* amorphous indium-zinc oxide (2:1 In:Zn), In atom (bonded to 4 O at 2.03 to 2.09 Å), quenched structure 8, no defects: HSE06 on r2SCAN geometries (remark: such values missed their lab check, which had only other elements; a learned potential made the glass) quadrupole coupling constant C_Q of ¹¹⁵In 254 MHz